Simulation summary

F-terminated Si(100)-(2×1) (one F per dimer atom), surface Si atom (bonded to 3 Si, and to N of the adsorbate; 1.4 Å below the adsorbate-free surface's top heavy atom) beside reacted HfCp(NMe2)3 (split into C9H17FHfN2 (with F from the slab, with no bond to the surface) and C2H6N (on Si)), coverage 0.85 per nm²; r2SCAN ΔSCF on r2SCAN+rVV10 geometries (remark: its lab check passed, but had no case like this; other products may be lower; less sure, as electrons probably drifted into a level that the hole pulls down); Si 2p3/2 BE (vs. E_vac of the adsorbate-free surface, one-point calibration to experiment): 106.03 eV; ΔE_B(Si 2p3/2) relative to the substrate line: 0.48 eV; Si 2p3/2 XPS shift due to final-state effects, measured from the substrate's own peak: 0.41 eV
CH2CH adsorbed on Ir(100); rev-vdW-DF2 (remark: this method missed its lab check; some starts fell apart, so it may be short-lived); formation energy referenced to gas-phase CH4 and H2: 0.91 eV
theta-Al2O3, vacancy–nitrogen complex (Vac_O–N_O), charge 0, spin 1/2, on the O site with 3 Al at a mean 1.83 Å and the O site with 4 Al at a mean 1.93 Å, about Cs symmetry, nucleus: O with 3 Al at 1.75 to 1.88 Å, 1.75 Å from the atom with the most spin, mean of 2 alike; r2SCAN on HSE06 geometries (remark: this charge is never the stable one); ¹⁷O quadrupolar coupling constant C_Q: 3.88 MHz; spin density integrated over the atom's Voronoi cell: 0.040 electrons
hydrogen interstitial (H_i) in low-density amorphous InGaZnO4, density 5.53 g/cc, 168-atom sample no. 4; DD-PBE0 + transition-state theory with r2SCAN prefactors (remark: a learned potential made the glass; the activation energy is too high, to judge by measurements; corrected for the glass's own relaxation); log10 D (cm²/s) at 100 °C, E_F at the CBM, with trapping in charge state -1: -24.3; log10 D (cm²/s) at 200 °C, E_F at the CBM, with trapping in charge state -1: -19.2